Simulation summary

Within r²SCAN, Mg2IrPd (P4/mmm) is found to have an interband imaginary permittivity ε″ at 0.5 eV of 32, an interband imaginary permittivity ε″ at 0.75 eV of 31, an interband imaginary permittivity ε″ at 1 eV of 24, an interband imaginary permittivity ε″ at 1.25 eV of 21, an interband imaginary permittivity ε″ at 1.5 eV of 21 and an interband imaginary permittivity ε″ at 2 eV of 19.

Rb4HCl3 (Cmmm) was studied in r2SCAN + SOC, where its electronic band gap at the r2SCAN+SOC level equals 4.20 eV.

Within r²SCAN, SrAl2As2O7 (R32) is found to have a mean Bader basin volume V_Bader of Sr of 18.3 Å3, a mean Bader basin volume V_Bader of Al of 3.5 Å3, a mean Bader basin volume V_Bader of As of 18.9 Å3 and a mean Bader basin volume V_Bader of O of 17.3 Å3.

La3Ni2Si4 (C2/m) was studied in r²SCAN, where its volume-normalised absorption cross-section of a small spherical particle in water over 400–700 nm equals 17 μm²/μm³ and its volume-normalised absorption cross-section of a small spherical particle in water over 700–1350 nm equals 6.6 μm²/μm³.

C6H8Cl2N4O8 (P2_1/c) was studied in r2SCAN+rVV10, where its calculated energy gap equals 4.2 eV.

Within r2SCAN+U+rVV10, Na3Li3CoBr8 (R-3m) is found to have a distance between the nearest cobalt and bromine atoms of 2.64 Å, a distance between the nearest lithium and bromine atoms of 2.74 Å and a distance between the nearest sodium and bromine atoms of 2.89 Å.

calcium arsenide (Ca3As2) (P-3m1) was studied in r2SCAN+rVV10 shifted to the HSE06 gap, where its refractive index extrapolated to infinite wavelength equals 2.73, its ε∞ equals 7.44, its index of refraction n for 589 nm light equals 3.27, its optical birefringence (λ → ∞) equals 0.055, its birefringence at a wavelength of 589 nm equals 0.159 and its lowest photon energy with direct absorption coefficient α_dir ≥ 1 μm⁻¹ equals 2.36 eV.

HgSnF6 (R-3) was studied in r²SCAN, where its V/N equals 15 Å3/atom.